| crystal | space group | case | theory | remark | result |
|---|---|---|---|---|---|
| TiB2 | P6/mmm, No. 191 | vacancy-assisted Be migration, Ti-substitutional, in a pair with V_Ti, rich limits at Δμi = 0 or zero vacancy formation energy, whichever is reached first, without other compounds | optB86b-vdW on r2SCAN geometries | the same calculation in r2SCAN missed its lab check; may not be converged with the cell's size; diffusion in real samples may be far faster | Ea for diffusion, equilibrium cv, Ti-rich 10.00 eV; Ea for diffusion, equilibrium cv, B-rich 6.71 eV |
| Ti | P63/mmc, No. 194 | vacancy-assisted Bi migration, occupying the Ti lattice site, associated with a missing Ti atom | PBEsol on r2SCAN geometries | the same calculation in r2SCAN missed its lab check on differences between solutes | diffusion activation energy at the equilibrium vacancy concentration 2.45 eV; diffusion activation energy at constant vacancy concentration 0.24 eV |
| TiRu | Pm-3m, No. 221 | vacancy-assisted Ga migration, Ru-substitutional, in a pair with V_Ru, rich limits at Δμi = 0 or zero vacancy formation energy, whichever is reached first, without other compounds | PBEsol on r2SCAN geometries | the same calculation in r2SCAN missed its lab check; an upper bound; diffusion in real samples may be far faster | Ea for diffusion, equilibrium cv, Ru-rich 6.78 eV; Ea for diffusion, equilibrium cv, Ti-rich 5.27 eV |
| IrSi | Pnma, No. 62 | vacancy-assisted Nb migration, substitutional on the Ir site, paired with an Ir vacancy, b < a < c setting, chemical potentials limited by the elemental phases or spontaneous vacancy formation, competing compounds neglected | DFT-r2SCAN | this method missed its lab check; an upper bound; diffusion in real samples may be far faster | Ea for diffusion, equilibrium cv, Ir-rich 4.76 eV; Ea for diffusion, equilibrium cv, Si-rich 3.30 eV |
| ZrN | Fm-3m, No. 225 | vacancy-assisted Os migration, Zr-substitutional, in a pair with V_Zr, rich limits at Δμi = 0 or zero vacancy formation energy, whichever is reached first, without other compounds | optB86b-vdW on r2SCAN geometries | the same calculation in r2SCAN missed its lab check; a structure wasn't relaxed in its final electronic state; diffusion in real samples may be far faster | Ea for diffusion, equilibrium cv, Zr-rich 5.53 eV; Ea for diffusion, equilibrium cv, N-rich 2.71 eV |
| ZrSi2 | Cmcm, No. 63 | vacancy-assisted Re migration, on Zr's site, paired with a Zr vacancy, axes c < a < b, rich limits from the pure elements or spontaneous vacancy formation, competing phases ignored | optB86b-vdW on r2SCAN geometries | the same calculation in r2SCAN missed its lab check; an upper bound; diffusion in real samples may be far faster | Ea for diffusion, equilibrium cv, Zr-rich 7.09 eV; Ea for diffusion, equilibrium cv, Si-rich 5.08 eV |
| Ti2CN | I41/amd, No. 141 | vacancy-assisted K migration, alloy with ordered site occupancy, diffusing atom at a Ti lattice site, forming a pair with a missing Ti atom | PBEsol on r2SCAN geometries | the same calculation in r2SCAN missed its lab check; diffusion in real samples may be far faster | activation energy for diffusion including the vacancy formation energy relative to bulk titanium 10.04 eV |
| AlTi2N | P63/mmc, No. 194 | vacancy-assisted Rh migration, occupying the Al lattice site, associated with a missing Al atom | DFT-r2SCAN | this method missed its lab check; diffusion in real samples may be far faster | activation energy for diffusion including the vacancy formation energy relative to bulk aluminum 4.13 eV |
| Al3Ru2 | I4/mmm, No. 139 | vacancy-assisted Zr migration, Zr_Ru + V_Ru start, lowest-energy pair with Zr on the Al site, rich limits from the elemental phases or spontaneous vacancy formation, competing phases ignored | optB86b-vdW on r2SCAN geometries | the same calculation in r2SCAN missed its lab check; diffusion in real samples may be far faster | Ea for diffusion, equilibrium cv, Ru-rich 5.05 eV; Ea for diffusion, equilibrium cv, Al-rich 3.38 eV |
| TiSi2 | Cmcm, No. 63 | vacancy-assisted Co migration, Ti-site substitution plus Ti vacancy, a < c < b cell convention, element-rich limits at the elemental phases or spontaneous vacancy onset, ignoring other compounds | optB86b-vdW on r2SCAN geometries | the same calculation in r2SCAN missed its lab check; an upper bound; a lower path may be missing; diffusion in real samples may be far faster | Ea for diffusion, equilibrium cv, Ti-rich 6.49 eV; Ea for diffusion, equilibrium cv, Si-rich 4.80 eV |
| Pd2Si | P-62m, No. 189 | vacancy-assisted Ta migration, Pd-substitutional, in a pair with V_Pd, rich limits at Δμi = 0 or zero vacancy formation energy, whichever is reached first, without other compounds | PBEsol on r2SCAN geometries | the same calculation in r2SCAN missed its lab check; diffusion in real samples may be far faster | Ea for diffusion, equilibrium cv, Pd-rich 3.34 eV; Ea for diffusion, equilibrium cv, Si-rich 2.19 eV |
| OsAl | Pm-3m | Ca migration by the vacancy mechanism, on Al's site, paired with a vacancy of Al, rich limits set by the pure elements or spontaneous vacancies, ignoring other compounds | optB86b-vdW on r2SCAN geometries | the same calculation in r2SCAN missed its lab check; an upper bound; diffusion in real samples may be far faster | Ea for diffusion, equilibrium cv, Os-rich 5.65 eV; Ea for diffusion, equilibrium cv, Al-rich 6.39 eV |
| Ni3Si | Pm-3m, No. 221 | vacancy-assisted Be migration, Ni-substitutional, in a pair with V_Ni, rich limits at Δμi = 0 or zero vacancy formation energy, whichever is reached first, without other compounds | optB86b-vdW on r2SCAN geometries | the same calculation in r2SCAN missed its lab check; an upper bound; diffusion in real samples may be far faster | Ea for diffusion, equilibrium cv, Ni-rich 2.48 eV; Ea for diffusion, equilibrium cv, Si-rich 1.88 eV |
| TaC | Fm-3m, No. 225 | vacancy-assisted Sc migration, Ta-substitutional, in a pair with V_Ta, rich limits at Δμi = 0 or zero vacancy formation energy, whichever is reached first, without other compounds | optB86b-vdW on r2SCAN geometries | the same calculation in r2SCAN missed its lab check; a saddle isn't fully relaxed; diffusion in real samples may be far faster | Ea for diffusion, equilibrium cv, Ta-rich 8.85 eV; Ea for diffusion, equilibrium cv, C-rich 8.26 eV |
| IrO2 | P42/mnm | Os migration by the vacancy mechanism, on Ir's site, paired with a vacancy of Ir, rich limits set by the pure elements or spontaneous vacancies, ignoring other compounds | RPBE on r2SCAN geometries | the same calculation in r2SCAN missed its lab check; diffusion in real samples may be far faster | Ea for diffusion, equilibrium cv, Ir-rich 6.23 eV; Ea for diffusion, equilibrium cv, O-rich 4.40 eV |
| V2AlC | P63/mmc | Ag migration by the vacancy mechanism, on Al's site, paired with a vacancy of Al | DFT-r2SCAN | this method missed its lab check; diffusion in real samples may be far faster | activation energy for diffusion including the vacancy formation energy relative to bulk aluminum 3.89 eV |